Simulation summary

With HSE06-D3//r²SCAN+rVV10, we obtain for RuCp2 adsorbed on Ge(111), with one Cl on each top Ge atom (molecular adsorbate, areal density 0.80 nm⁻²) (remark: not checked against measurements; the gap nearly closes, so it's sensitive to the cell and method) an E_ads (negative for stable adsorption) of -0.49 eV.